First-principles data

Within r2SCAN+rVV10, Cs3Sr2USe6 (C2/m) (at 300 K) is found to have a 50% quantile of the κL-weighted phonon frequency distribution for a 100 nm grain size of 35 cm⁻¹ and a 90% quantile of the κL-weighted phonon frequency distribution for a 100 nm grain size of 94 cm⁻¹.